First-principles data

According to SevenNet-0 (machine-learned potential), ordered NbNiSi0.25Ge0.75 (#107) (under uniaxial strain of +1.5% in the [110] direction, other dimensions fixed) has a frequency of the lowest Γ-point optical mode (negative values denote imaginary frequencies) of 52.88 cm^-1.

According to HSE, Na2BiInSe4 (P2/m) has a calculated minimum direct band gap of 1.974 eV and a hole conductivity effective mass (directional harmonic mean) of 0.675 m₀.

At the r²SCAN level, ordered Mg0.5Cd0.25Hg0.25Te (#156) (+1% (0001) biaxial strain) shows a cell volume per atom of 35.0 Å^3/atom.

At the GGA-PBEsol level, Ta4Al (I4/m) shows a phonon-limited basal-plane resistivity at 300 K of 79.52 μΩ-cm, a phonon contribution to the c-axis resistivity at 300 K of 46.35 μΩ-cm, an EPC constant λ of 0.777 and an average distance an electron travels between collisions at 300 K of 2.212 nm.